{"compound": "anatase-type ZrO2", "space_group": "I41/amd", "system": "-0.75% uniaxial strain along [001]", "method": "MACE-MPA-0 (machine-learned potential)", "E_strained − E_unstrained [meV per atom]": 0.319, "tension-positive uniaxial stress [GPa]": -0.910}
{"compound": "SnGe", "space_group": "#119", "system": "uniaxial strain ∥ [110]: +3.6%", "method": "DFT-PBEsol", "mean atomic volume [Å3/atom]": 22.9}